Calculated properties

Compound  Symmetry  Case  Method  Remark  Result  experimental value
tetragonal MnFe2Pt2Ni5  P4mm  -  optB88-vdW  -  DOS near EF (about ±0.2 eV) 1.330 states/eV per atom; spin polarization around the Fermi energy -34.09 %; max. atomic spin moment ms 3.151 Bohr magnetons  -
rhombohedral SnBi2HfO6  R3  -  MACE-MPA-0 (machine-learned potential)  -  V/N 16.0 Å3/atom  -
SrCaPt4Sb4  P4mm  +4.5% biaxial strain in the (001) plane  OFR2  -  V/N 23.4 Å3/atom  -
BaSr3O3  Imm2  -1% biaxial strain in the (001) plane  BEEF-vdW  doubtful  conduction-band effective mass 0.38 m_0  -
rock-salt SnTe  Fm-3m  -2.4% uniaxial strain along [001], other dimensions held  AM05  -  theoretical electronic band gap 0.00 eV  unstrained SnTe (NaCl type, Fm-3m): band gap = 0.18 eV (300 K)
Cu2SiSe4  I-42m  +2.4% biaxial strain in the (110) plane  HSE06  -  theoretical electronic band gap 0.00 eV  -
rhombohedral Sc4PdPt2Ga  R-3m  ε_[0001] = +1.5%, uniaxial  HSE06  -  V/N 18.2 Å3/atom  -
trigonal SnY4S7  P-3m1  -  HSE06  doubtful: it includes the strain energy of another functional's geometry  formation energy from the elements -1.90 eV atom⁻¹  -
orthorhombic Na2CdGeS4  Pmn2_1  -  PBEsol  -  formation energy from the elements -0.77 eV atom⁻¹  -
tetragonal MgPt4PdSb  P4/mmm  -  SCAN  doubtful: it includes the strain energy of another functional's geometry  formation energy from the elements -0.59 eV atom⁻¹  -
C10H4Cl2N4Te4  P21/c  -  r²SCAN+D3(BJ)-ATM  -  conduction-band effective mass 0.59 m_0  -
orthorhombic Cu3SbTe4  Pmm2  ordered Amm2 structure  HSE06  -  DOS near EF (about ±0.4 eV) 0.315 states/eV per atom  -
Ta  Fm-3m  -  PBEsol+SOC  -  DOS near EF (about ±0.2 eV) 1.365 states/eV per atom; mean Fermi speed 5.085 10⁵ m/s  -
monoclinic ordered Ga0.4Al0.6As  Cm  -  SCAN+rVV10  -  theoretical direct band gap 1.670 eV  -
monoclinic Al8C2S7O  Cm  biaxial ε∥ = +0.75%, (010) plane  MS-PBEl  doubtful  harmonic mean of the directional hole effective masses 0.939 m_0  -
V3Ag2  I4/mmm  -  r2SCAN  -  density ρ 8.229 g/cm3; nearest-neighbor distance averaged over all atoms 2.626 Å; unit cell dimension a 3.022 Å; unit-cell parameter c 16.28 Å; mean bond length between the V site and its 8 nearest neighbours 2.597 Å  -